DFT results

(101) surface of α-cristobalite SiO$_{2}$ with 4.9 Q³ silanols per nm², reaction OH* + NH3 → NH2* + H2O (surface group's replacement), 1.63 nm² supercell by HSE06-D3(BJ)//r2SCAN+rVV10 with a ωB97M-V cluster correction (remark: not checked against measurements; a higher saddle may lie on the way) -> activation energy from the adsorbed state 1.80 eV, energy of the transition state with respect to the infinitely separated reactants 1.10 eV, reverse activation energy relative to the adsorbed products 1.36 eV